* Hf2Pd (I4/mmm): PET-OMat-S (machine-learned potential) E_f -0.53 eV/atom
* Al5Cu (R-3c, rhombohedral): EAM (force field) (remark: without LO-TO splitting) highest phonon wavenumber at q = 0 (without LO–TO splitting) 304 cm-1
* F6SnZn (Pm, monoclinic), (100) in-plane biaxial strain of -1%: revPBE+D3 electron effective mass 0.48 mₑ
* BaBe3O4 (P-62c, hexagonal), constrained to the SrBe3O4 lattice: HSE06 theoretical direct gap Eg,dir 6.082 eV
* La5Sn3 (P63/mcm, hexagonal): PBEsol mass per unit volume 6.651 g/cm3, mean NN distance 3.267 Å, length of lattice vector a 9.433 Å, lattice constant c 6.809 Å, average Sn-site bond length (11 nearest neighbors) 3.513 Å
* Co4FeMnNi2 (P3m1, trigonal), (0001) in-plane biaxial strain of -2%: PBEsol DOS within ~0.2 eV of EF 1.169 states/eV per atom, spin polarization around the Fermi energy -24.07 %, maximum atom-resolved spin moment 2.074 Bohr magnetons, strain energy 14.44 meV atom⁻¹, mean in-plane stress σ∥ (positive = tensile) -11.60 GPa
* ordered InSe0.5S0.5 (P-6m2, hexagonal): PBE+D3 electron effective mass 0.09 mₑ
* ordered W0.5Mo0.5 (Cmmm, orthorhombic), (001) in-plane biaxial strain of -1.2%: PBE lowest zone-centre optic mode frequency (negative when imaginary) 138.7 cm-1